AlCl3 adsorbed on zinc-blende ZnS(110), with one H2S for each top Zn, a third of them split into SH and H, coverage 0.82 per nm², intact | r2SCAN+rVV10 (remark: not checked against measurements) | adsorption energy with respect to 1/2 Al2Cl6(g) -0.90 eV
electron-induced heterolysis Al(SiCl3)Cl2 → AlCl2⁺ + SiCl3⁻ in the gas phase | PBE0-D3(BJ)//ωB97X-D3(BJ) (remark: not checked against measurements) | thermodynamic threshold energy at 0 K 8.03 eV
MgF2 (110), reaction Mg* + 2 F* + CH3OH(g) → Mg vacancy + MgF(OCH3)(g) + HF(g) at a top Mg atom (originally bonded to 5 F), 1.58 nm² cell | r2SCAN+rVV10 (remark: this method missed its lab check on which materials etch) | overall reaction energy, normalised to the number of atoms removed 6.87 eV
surface reaction AlH3Cl* → AlH2Cl* + H* on the Al-terminated γ-TiAl(110) surface | harmonic transition-state theory on rev-vdW-DF2 (remark: this method missed its lab check on barriers; a bond is so stretched that an adsorbate may be little more than its pieces) | lg(k_fwd/s⁻¹) at 200 °C 12.3 | lg(k_fwd/s⁻¹) at 300 °C 12.4 | lg(k_fwd/s⁻¹) at 400 °C 12.6 | log₁₀(k_−1/s⁻¹), reverse step, per site with θ = 1 for each reacting adsorbate, T = 300 °C 9.9
SiPh(OMe)3 adsorbed on TiN(111), with a full layer of O in the places of the next N, coverage 0.68 per nm², intact | vdW-DF2 (remark: an idealized termination; a bond of the surface opens) | shortest bond length between an O atom of the adsorbate and an Ti atom of the surface 2.23 Å
non-crystalline HfO2 with 6.7 surface OH groups per square nanometer, reaction OH* + PhCOOH → C7H5O2* + H2O (PhCOOH = benzoic acid), 1.19 nm² cell | r2SCAN+rVV10 (remark: not checked against measurements; one patch of a glass that a learned potential made) | reaction energy to the adsorbed products, relative to the separated reactants -1.71 eV | reaction energy from the separated reactants to the separated products, with the surface annealed -0.61 eV
gaseous zinc dichloride (ZnCl2), Cl atom (bonded to Zn; one of 2 alike), isolated molecule | HSE06 ΔSCF on r2SCAN+rVV10 geometries (remark: its lab check passed, but lacked some of these elements) | Cl 2p3/2 CEBE (vs. vacuum, calibrated to one measured line) 206.04 eV | Cl 2p3/2 binding energy minus that of Cl bonded to H in gaseous HCl -1.35 eV
Cu monomer on the bare WC(0001) surface with W termination | r2SCAN+rVV10 (remark: this method missed its lab check on barriers) | minimum activation energy for surface diffusion by hopping 0.213 eV
CrB-type scandium monosilicide, r2SCAN structure, axes c < a < b | LAK | specific Sharvin conductance, (111) plane 0.610 ×10¹⁵ S/m²
clean Co(0001), bis(ethylcyclopentadienyl)ruthenium adsorbed on a full inhibitor layer of (dimethylamino)trimethylsilane (bound by SiMe3(NMe2) → SiC5H14N* + ½ H2; 2.0 per nm²), 1.47 nm² cell | transition-state theory on rev-vdW-DF2//r2SCAN+rVV10 (remark: not checked against measurements; with estimated vibrations) | Arrhenius activation energy of molecular desorption at 250 °C 0.68 eV | common logarithm of k_des in s⁻¹ for the molecularly adsorbed species leaving intact at 150 °C 10.2 | common logarithm of k_des in s⁻¹ for the molecularly adsorbed species leaving intact at 250 °C 11.7 | common logarithm of k_des in s⁻¹ for the molecularly adsorbed species leaving intact at 350 °C 12.8
the gas-phase reaction Ba(dmap)2 + H2O → Ba(OH)(dmap) + Hdmap, dmap: 1-dimethylamino-2-propoxo | transition-state theory on ωB97M-V//PBE0-D3(BJ) (remark: not checked against measurements; the saddle lies below the separated products; the reactants first form a complex; the barrier from the reactants' complex may be much higher; at the collision or kT/h limit) | log10 of the pseudo-first-order rate constant in s⁻¹ at 100 Pa of co-reactant and 400 °C 6.9
subsurface interstitial F under the Ni/Si-terminated NiSi(111) surface, axes b < a < c, 1.3 F atoms/nm², most stable site 2.15 to 4.3 Å deep | RPBE on rescaled rev-vdW-DF2 geometries (remark: the same calculation in rev-vdW-DF2 missed its lab check on pure metals; a host atom moved far off its site) | E_abs of F (gas ref. HF − 0.5 H2, exothermic negative) 2.71 eV | energy referenced to fluorine adsorbed on the surface 4.31 eV